- Zr8Au2GaPd (P422, No. 89): PET-OMat-S (machine-learned potential) energy of formation -0.43 eV per atom
- FePt2B (Pnma): PET-OMat-S (machine-learned potential) energy of formation -0.15 eV per atom
- In3AlNAs3 (P3m1): DFT (r2SCAN) energy of formation -0.21 eV per atom
- Ta3CrW2C3 (P3m1, No. 156): RPA@r2SCAN energy of formation -0.37 eV per atom
- Na3BiSe4 (Cmmm, No. 65): DFT-LDA (remark: doubtful: it includes the strain energy of another functional's geometry) energy of formation -0.67 eV per atom
- MoCoPt2 (P4/mmm, No. 123): DFT-LDA (remark: doubtful: it includes the strain energy of another functional's geometry) energy of formation -0.11 eV per atom
- V3Fe (Pm-3n, No. 223): DFT (PBEsol) energy of formation -0.21 eV per atom
- NbSi2 (P6/mmm): r2SCAN+rVV10 energy of formation -0.05 eV per atom [measured: NbSi2 (P6222): formation enthalpy -32.1 kcal/mol (298 K)]
- ZrFeRh4 (F-43m, No. 216): DFT (PBEsol) energy of formation -0.17 eV per atom
- CsCl-type CuZr: DFT (PBEsol) energy of formation -0.12 eV per atom
- Co3Ga (Fm-3m, No. 225): DFT (PBEsol) energy of formation -0.09 eV per atom
- NbO2 (C2/m, No. 12): hybrid DFT (HSE06) energy of formation -2.61 eV per atom [measured: NbO2 (I41/a): formation enthalpy -790 kJ/mol]